Fe3Ge [Pm-3m], (111) surface, sites: 1 | RPA, on RPBE's structures | RPA adsorption energy of N 0.62 eV | RPA adsorption energy of O -0.32 eV | adsorption energy difference (N minus O) in the random phase approximation 0.94 eV